Simulation summary

| formula | space group | theory | result |
|---|---|---|---|
| ZrCoRhAl | F-43m | r2SCAN | elastic constant C11 264 GPa; elastic constant C12 127 GPa; elastic constant C44 92.9 GPa |
| Zr2AlB2 | Cmmm | r2SCAN | mean Bader basin volume V_Bader of Zr 13.8 Å^3; mean Bader basin volume V_Bader of Al 16.7 Å^3; mean Bader basin volume V_Bader of B 12.0 Å^3 |
| Ba3P2Se8 | P-3m1 | r2SCAN+rVV10 | effective mass of electrons 0.36 mₑ |
| SrCoNiGe2 | I-4m2 | r2SCAN | absolute value of eQV_zz/h at the cobalt nucleus 19.6 MHz; highest-frequency Co NQR line 4.19 MHz; principal component of the electric field gradient at the nickel site -0.95 ×10²¹ V/m²; ηQ(Ni) 0.05; absolute value of eQV_zz/h at the nickel nucleus 3.72 MHz; highest-frequency Ni NQR line 1.86 MHz |
| TaMoPt6 | Pmm2 | r2SCAN | ε″ (interband, 3 eV) 29; ε″ (interband, 5 eV) 9.7 |
| Tm6Co30P19 | P-6 | r2SCAN | per-atom electron population of the occupied Tm(5d) states 2.5; per-atom electron population of the occupied Co(3d) states 7.9; band center ε_3d − EF of occupied Co states -2.24 eV; per-atom electron population of the occupied P(3p) states 3.7; band center ε_3p − EF of occupied P states -5.44 eV |
| Mg8Zn3Ga2 | Cmmm | r2SCAN | energy width ΔE of the hyperbolic window 0.00 eV; mean imaginary part of the interband dielectric function from 800 to 2500 nm 38 |
| Ni9Zn2Ge | P4/mmm | r2SCAN | mean Bader basin volume V_Bader of Ni 11.0 Å^3; mean Bader basin volume V_Bader of Zn 10.4 Å^3; mean Bader basin volume V_Bader of Ge 12.2 Å^3 |